Task: estimate the rev-vdW-DF2 result for Ga2AuPdSr (Cmme).
Answer: average DOS within approximately ±0.4 eV of the Fermi level 0.500 states/eV per atom

Q: What does GGA-PBEsol give for Ca4Se3 (R-3m)?
A: The volume per atom is 28.1 Å^3/atom.

Q: What does r2SCAN+D3(BJ) give for Zr3Hf2Se10 (C2/m) (remark: doubtful)?
A: The electron effective mass m* is 0.52 m₀.

Task: estimate the HSE06 hybrid DFT result for the (110) face of Al2RhRu (Fm-3m) (slab thickness = 10.5 Å) (remark: doubtful).
Answer: average DOS within approximately ±0.2 eV of the Fermi level 0.222 states/eV per atom

Q: What does PBEsol+DMFT give for the (10-10) surface of Rh2Ga2Ge (P-3m1) (3.6 Å film)?
A: The largest local d moment surviving at long times in the paramagnet is 0.045 Bohr magnetons, the highest instantaneous on-site magnetic moment of the d electrons is 1.167 Bohr magnetons and the QP mass enhancement is 1.072.

Q: What does HISS give for Ga6Y (P4/nbm)?
A: The average DOS within approximately ±0.4 eV of the Fermi level is 0.123 states/eV per atom.

Task: estimate the HLE17 result for Cd substituting for Ti in geikielite (MgTiO3) (R-3) (7.14% Cd).
Answer: total magnetization of the cell 2 Bohr magnetons and maximum atom-resolved spin moment 0.411 Bohr magnetons

Task: estimate the HSE12s result for the (010) surface of Ti2Te3 (C2/m) (3.7 Å film).
Answer: ionization potential 5.68 eV

Q: What does RS-DDH give for S substituting for O (site 1 of 3) in Ca2AlTaO6 (P21/c) (1 in 24)?
A: The computed largest spacing between adjacent energy levels near the Fermi level is 5.643 eV and the computed highest occupied to lowest unoccupied eigenvalue gap is 5.643 eV.

Q: What does r2SCAN+SOC give for an Au atom occupying an Ag lattice site (next to 8 Ag and 4 Al) in AlAg3 (C2/c) (substituted fraction x = 1/24)?
A: The average DOS within approximately ±0.4 eV of the Fermi level is 0.271 states/eV per atom.

Task: estimate the DFT-LDA result for delta-Bi2Pt (remark: doubtful).
Answer: average DOS within approximately ±0.2 eV of the Fermi level 0.392 states/eV per atom

Q: What does r2SCAN meta-GGA give for CrWTa4 (P4/mmm)?
A: The unit-cell edge length a is 3.190 Å and the c-axis lattice parameter is 9.764 Å.

Q: What does SevenNet-0 (machine-learned potential) give for a Ni atom occupying a Co lattice site in CoMn2B2 (Cmmm) (substituted fraction x = 1/6)?
A: The ΔE_sub is 0.10 eV.

Q: What does DFT-LDA give for the (110) face of half-Heusler PdZrGe (slab thickness = 10.8 Å)?
A: The work function φ is 4.28 eV.

Q: What does r2SCAN+SOC give for a vanadium atom occupying a Ta lattice site in Pd3Ta2 (I4/mmm) (substituted fraction x = 1/10) (remark: doubtful: it includes the strain energy of another functional's geometry)?
A: The ΔE_sub is 0.18 eV.

Task: estimate the DFT-LDA result for the (001) face of Pt4Rh4W (I4/mmm) (slab thickness = 5.8 Å).
Answer: average DOS within approximately ±0.2 eV of the Fermi level 1.229 states/eV per atom

Task: estimate the DFT-LDA result for a neutral As-site vacancy (site 3 of 4) in AlGa2As3 (R3) (calculated in a cell of 48 atoms) (remark: doubtful).
Answer: total magnetization of the cell 0.000 Bohr magnetons and maximum atom-resolved spin moment 0.000 Bohr magnetons

Q: What does GGA-PBEsol give for a (110) film of YAg2In (about 10 Å thick, with Cd for the outermost Ag)?
A: The average DOS within approximately ±0.2 eV of the Fermi level is 0.429 states/eV per atom.

Q: What does r2SCAN+rVV10 give for AgMg2Ca3 (P4/mmm)?
A: The average DOS within approximately ±0.4 eV of the Fermi level is 0.701 states/eV per atom.

Task: estimate the optB88-vdW result for Sn substituting for Ga in Sr3Ir4Ga4 (I-42m) (1 in 12) (remark: doubtful: it includes the strain energy of another functional's geometry).
Answer: ΔE_sub 0.60 eV

Q: What does HISS give for a B atom occupying a C lattice site (site 1 of 2) in beta-Nb2C (P-31m) (4.17% B-doped) (remark: doubtful: the cell isn't fully relaxed)?
A: The average DOS within approximately ±0.4 eV of the Fermi level is 0.321 states/eV per atom.

Q: What does r2SCAN meta-GGA give for InZn6Sr2 (P-3m1)?
A: The volume per atom is 21.1 Å^3/atom.

Q: What does PET-OMat-S (machine-learned potential) give for Mg6STe5 (C2/m)?
A: The formation energy is -0.88 eV atom⁻¹.

Q: What does r2SCAN meta-GGA give for a neutral Au antisite on the Pd site (next to 3 Au, 4 Pd and 5 Pt) in AuPd4Pt3 (C2/m) (calculated in a cell of 32 atoms)?
A: The average DOS within approximately ±0.4 eV of the Fermi level is 1.388 states/eV per atom.